Calculated properties

SiF-covered Rh(211), in-plane cell area 1.07 nm² by optB88-vdW//rev-vdW-DF2 => ΔEf per adsorbate at θ = 0.9 nm⁻² (ref. HF(g), SiH₄(g), H₂(g)) -3.77 eV, ΔEf per adsorbate at θ = 3.7 nm⁻² (ref. HF(g), SiH₄(g), H₂(g)) -3.62 eV, ΔEf per adsorbate at θ = 5.6 nm⁻² (ref. HF(g), SiH₄(g), H₂(g)) -3.38 eV, ΔEf per adsorbate at θ = 7.5 nm⁻² (ref. HF(g), SiH₄(g), H₂(g)) -3.28 eV, ΔEf per adsorbate at θ = 9.4 nm⁻² (ref. HF(g), SiH₄(g), H₂(g)) -3.14 eV, ΔEf per adsorbate at θ = 11.2 nm⁻² (ref. HF(g), SiH₄(g), H₂(g)) -2.96 eV
an adlayer of HCOO on Mo(321), 1.11 nm² cell by RPBE//rev-vdW-DF2 (remark: at best metastable in rev-vdW-DF2; a forced packing, past saturation) => ΔEf per adsorbate at θ = 13.5 nm⁻² (ref. H₂O(g), CH₄(g), H₂(g)) 2.56 eV
SiF-covered Ir(211), in-plane cell area 1.09 nm² by optB88-vdW//rev-vdW-DF2 (remark: at best metastable in rev-vdW-DF2; a forced packing, past saturation) => ΔEf per adsorbate at θ = 12.8 nm⁻² (ref. HF(g), SiH₄(g), H₂(g)) -2.48 eV
an adlayer of Me-amd on Si-terminated CoSi2(111), 1.12 nm² cell, Me-amd: N,N'-dimethylacetamidinate by r2SCAN+rVV10//rev-vdW-DF2 (remark: not checked against measurements; the surface itself rearranges; a forced packing, past saturation; the thin slab's top layer has slid) => ΔEf per adsorbate at θ = 4.5 nm⁻² (ref. CH₄(g), NH₃(g), H₂(g)) 4.58 eV, ΔEf per adsorbate at θ = 5.4 nm⁻² (ref. CH₄(g), NH₃(g), H₂(g)) 5.24 eV
layer of Si adatoms on the (111) surface of NiSi with mixed Ni-Si termination, in-plane cell area 1.16 nm² by r2SCAN+rVV10//rev-vdW-DF2 (remark: not checked against measurements; lies above a mixture of thinner and denser layers in rev-vdW-DF2) => ΔEf per adsorbate at 3.5 nm^-2 vs. SiH₄(g) and H₂(g), mean -0.49 eV, ΔEf per adsorbate at 5.2 nm^-2 vs. SiH₄(g) and H₂(g), mean -0.22 eV, ΔEf per adsorbate at 7.8 nm^-2 vs. SiH₄(g) and H₂(g), mean -0.15 eV, ΔEf per adsorbate at 10.4 nm^-2 vs. SiH₄(g) and H₂(g), mean -0.10 eV
layer of C adatoms on the (10-15) surface of Ru, in-plane cell area 1.35 nm² by r2SCAN+rVV10//rev-vdW-DF2 (remark: the surface itself rearranges; may be far too high, as forms that rebuild the surface were set aside) => ΔEf per adsorbate at 14.0 nm^-2 vs. CH₄(g) and H₂(g), mean 2.12 eV
acac adlayer on Al/Ir-terminated IrAl(110), 1.02 nm² cell, acac: acetylacetonate by r2SCAN+rVV10//rev-vdW-DF2 (remark: not checked against measurements; lies above a mixture of thinner and denser layers in rev-vdW-DF2) => ΔEf per adsorbate at θ = 3.9 nm⁻² (ref. CH₄(g), H₂O(g), H₂(g)) 5.16 eV
surface-bound Al(CH₃) on the Al-terminated (001) plane of theta-phase CuAl₂, in-plane cell area 1.46 nm² by rev-vdW-DF2 (remark: not checked against measurements; at best metastable in rev-vdW-DF2) => E_form per adsorbate (mean, 10.9 nm⁻², reference states Al(s), CH₄(g), H₂(g)) 0.62 eV
atomic Cl adlayer on Si-terminated tetragonal WSi₂(112), in-plane cell area 1.24 nm² by optB88-vdW//rev-vdW-DF2 (remark: not checked against measurements; the surface itself rearranges) => E_form per adsorbate (mean, 6.4 nm⁻², Cl₂(g) reference) -2.17 eV, E_form per adsorbate (mean, 8.0 nm⁻², Cl₂(g) reference) -2.02 eV, E_form per adsorbate (mean, 9.6 nm⁻², Cl₂(g) reference) -1.89 eV, E_form per adsorbate (mean, 10.5 nm⁻², Cl₂(g) reference) -1.82 eV
CsCl-type RuSi(110) slab with Ru/Si termination and a CN adsorbate layer, in-plane cell area 0.97 nm² by rev-vdW-DF2 (remark: not checked against measurements) => ΔEf per adsorbate at θ = 1.0 nm⁻² (ref. CH₄(g), NH₃(g), H₂(g)) 2.62 eV, ΔEf per adsorbate at θ = 3.1 nm⁻² (ref. CH₄(g), NH₃(g), H₂(g)) 2.68 eV, ΔEf per adsorbate at θ = 4.1 nm⁻² (ref. CH₄(g), NH₃(g), H₂(g)) 2.69 eV
layer of N adatoms on the (111) surface of Pt, in-plane cell area 1.29 nm² by rev-vdW-DF2 => E_form per adsorbate (mean, 11.7 nm⁻², N₂(g) reference) 1.20 eV, E_form per adsorbate (mean, 14.8 nm⁻², N₂(g) reference) 1.42 eV
atomic Cl(ads) layer on ZrSi₂(021) (Si-term., c < a < b), in-plane cell area 0.92 nm² by optB88-vdW//rev-vdW-DF2 (remark: not checked against measurements; the surface itself rearranges; lies above a mixture of thinner and denser layers in rev-vdW-DF2) => E_form per adsorbate (mean, 7.6 nm⁻², Cl₂(g) reference) -2.12 eV